Hf3NbS8 (space group P2/m, #10), neutral antisite niobium on the hafnium sublattice (NbHf) (site 1 of 3), 24-atom simulation cell
functional: PBE+D3(BJ)
electronic DOS in a window of about ±0.4 eV centered on the Fermi energy: 0.356 states/eV per atom

BiSbTe3 (space group C2/m, #12), isolated sheet, 2L
functional: LDA
electron affinity (EA): 4.68 eV

alpha-V2O5 (space group Pmmn), (010) surface, 17.5 Å film
functional: HSE06
electron affinity (EA): 5.23 eV
experiment: V2O5 (Pmmn): electron affinity = 6.46 eV

(10-10)-oriented Sc2GaN3 surface (space group P-3m1, #164), 10.8 Å slab
functional: PBEsol
E_surf: 2.88 J m-2